Relaxed structures from a DFT study of an ordered monolayer of the carboxylic acid C5H10O2 (R-COOH → RCOO* + H*, R = butyl, H* on a surface anion) on bare Cu2O(111)

They can include metastable forms, forms that only their symmetry keeps from distorting, and reference structures, such as a clean host or a free molecule. Many lattices were held, and may come from another functional. Learned potentials proposed many of the starting structures, and made any amorphous part.

A slab (15 C, 32 Cu, 30 H and 22 O atoms), relaxed in rev-vdW-DF2 with the first 24 atoms held:
99
Lattice="0 10.3618 0 -5.9824 0 0 0 0 36" pbc="T T F"
O -2.482 1.739 1
O -5.474 6.92 1
Cu -1.04 2.603 1.627
Cu -4.031 7.784 1.627
Cu -2.604 0.077 1.687
Cu -3.858 2.662 1.716
Cu -5.595 5.258 1.687
Cu -0.867 7.843 1.716
O -5.477 3.472 2.111
O -2.486 8.653 2.111
Cu -2.011 4.684 2.224
Cu -5.002 9.865 2.224
O -0.15 0.395 3.472
O -3.141 5.576 3.472
Cu -5.933 3.676 3.914
Cu -2.941 8.857 3.914
Cu -4.649 1.229 4.211
Cu -1.657 1.218 4.158
Cu -4.649 6.399 4.158
Cu -1.658 6.41 4.211
Cu -3.211 3.872 4.253
Cu -0.219 9.053 4.253
O -3.14 2.11 4.836
O -0.149 7.291 4.836
O -0.279 3.805 5.756
O -3.214 9.055 5.751
Cu -0.244 2.105 6.542
Cu -4.793 4.701 6.501
Cu -1.744 4.711 6.487
Cu -3.235 7.404 6.644
Cu -3.262 2.078 6.686
Cu -0.188 7.334 6.686
Cu -4.631 9.849 6.676
Cu -1.763 9.818 6.664
O -3.268 5.592 7.114
O -0.206 0.352 7.216
O -3.379 2.037 8.519
O -0.194 7.42 8.509
Cu -3.179 0.081 8.819
Cu -0.277 5.604 8.831
Cu -4.425 8.253 8.82
Cu -4.899 2.995 8.941
Cu -1.851 3.017 8.887
Cu -3.175 5.886 8.932
Cu -1.948 8.25 8.866
Cu -0.583 0.404 9.013
O -0.391 3.913 9.535
O -0.839 0.499 10.828
O -3.13 6.004 10.755
O -3.082 0.193 10.859
O -4.872 8.539 10.864
O -1.814 7.841 10.971
H -5.844 8.516 11.031
H -0.356 4.052 11.08
H -4.503 9.407 11.163
C -1.97 0.405 11.432
C -2.48 6.87 11.448
O -4.339 3.109 11.986
O -0.335 4.223 12.098
C -5.191 3.724 12.624
C -1.916 0.598 12.929
C -2.634 6.652 12.937
H -5.789 1.068 13.098
H -2.252 1.637 13.11
H -2.805 5.573 13.067
H -3.584 7.158 13.209
H -0.173 9.712 13.185
H -0.539 6.761 13.448
H -2.681 10.305 13.384
C -0.525 0.344 13.519
C -1.505 7.117 13.85
H -1.457 8.217 13.875
C -5.109 4.004 14.111
H -5.118 5.102 14.241
H -2.975 3.786 14.366
H -3.887 2.305 14.606
H -0.07 3.651 14.568
C -3.906 3.388 14.809
C -0.49 0.387 15.047
H -4.3 0.496 15.241
H -1.757 5.462 15.2
C -1.717 6.564 15.263
H -4.949 9.208 15.285
H -0.684 1.416 15.398
H -1.315 10.131 15.454
H -2.713 6.882 15.629
C -5.139 10.246 15.604
H -5.621 6.724 15.912
C -3.922 3.634 16.318
C -0.651 6.974 16.275
H -3.97 4.721 16.512
H -0.676 8.056 16.472
H -1.771 3.468 16.649
H -4.851 3.209 16.744
H -5.118 10.269 16.706
H -2.661 1.946 16.887
C -2.712 3.037 17.035
H -0.794 6.455 17.237
H -2.746 3.229 18.118

A slab (15 C, 32 Cu, 30 H and 22 O atoms), relaxed in rev-vdW-DF2 with the first 24 atoms held:
99
Lattice="0 10.3618 0 -5.9824 0 0 0 0 36" pbc="T T F"
O -2.482 1.739 1
O -5.474 6.92 1
Cu -1.04 2.603 1.627
Cu -4.031 7.784 1.627
Cu -2.604 0.077 1.687
Cu -3.858 2.662 1.716
Cu -5.595 5.258 1.687
Cu -0.867 7.843 1.716
O -5.477 3.472 2.111
O -2.486 8.653 2.111
Cu -2.011 4.684 2.224
Cu -5.002 9.865 2.224
O -0.15 0.395 3.472
O -3.141 5.576 3.472
Cu -5.933 3.676 3.914
Cu -2.941 8.857 3.914
Cu -4.649 1.229 4.211
Cu -1.657 1.218 4.158
Cu -4.649 6.399 4.158
Cu -1.658 6.41 4.211
Cu -3.211 3.872 4.253
Cu -0.219 9.053 4.253
O -3.14 2.11 4.836
O -0.149 7.291 4.836
O -0.244 3.844 5.781
O -3.223 8.995 5.781
Cu -4.698 9.873 6.524
Cu -1.738 9.855 6.539
Cu -0.228 2.137 6.555
Cu -4.737 4.672 6.568
Cu -1.729 4.685 6.557
Cu -3.221 7.286 6.556
Cu -3.19 2.064 6.676
Cu -0.187 7.242 6.664
O -0.226 0.381 7.205
O -3.234 5.546 7.27
O -3.233 2.034 8.517
O -0.241 7.245 8.496
Cu -1.802 8.185 8.844
Cu -4.781 2.92 8.989
Cu -0.24 5.485 9.029
Cu -4.684 8.123 8.987
Cu -0.264 0.285 9.057
Cu -1.706 2.916 9.061
Cu -3.183 5.76 9.122
Cu -3.198 0.299 9.168
O -0.242 3.798 9.817
O -3.232 8.917 9.831
H -0.158 3.761 10.847
H -3.079 8.489 10.792
O -0.188 0.015 10.891
O -3.054 5.674 10.965
O -2.056 1.15 11.438
C -1.06 0.426 11.74
O -4.133 2.508 11.768
H -3.29 1.954 11.973
C -2.802 6.441 11.967
O -2.77 7.708 11.972
O -5.915 3.666 12.369
C -4.898 3.025 12.703
H -5.495 8.65 12.947
H -2.381 4.639 13.019
H -4.676 10.198 13.047
C -0.856 10.333 13.169
C -2.56 5.696 13.268
H -1.708 9.664 13.393
C -5.521 9.623 13.468
H -0.471 6.157 13.56
H -0.984 0.856 13.817
H -3.508 5.749 13.84
C -1.417 6.229 14.13
H -3.279 1.149 14.245
H -2.441 2.705 14.166
C -4.604 2.86 14.176
H -1.581 7.297 14.35
C -3.31 2.187 14.614
H -5.471 2.312 14.59
H -4.677 3.873 14.609
H -3.986 7.718 14.827
H -3.154 9.271 14.989
C -5.328 9.422 14.973
H -1.166 4.36 15.169
C -4.032 8.697 15.326
C -1.3 5.426 15.428
H -0.208 8.86 15.377
H -5.352 0.044 15.48
H -5.173 5.831 15.822
H -2.259 5.491 15.977
C -3.192 2.199 16.142
H -1.798 0.529 16.337
H -1.018 2.129 16.293
C -0.162 5.873 16.343
H -3.936 8.536 16.412
H -3.271 3.242 16.499
H -4.059 1.663 16.572
C -1.899 1.576 16.662
H -0.304 6.912 16.683
H -0.091 5.234 17.238
H -1.861 1.591 17.762
